{"formula": "Nb-Cu compound Nb₄Cu", "sg": "C2/m", "xc": "DFT (r2SCAN)", "average distance from the Cu site to its 14 nearest neighbors [angstrom]": 2.984}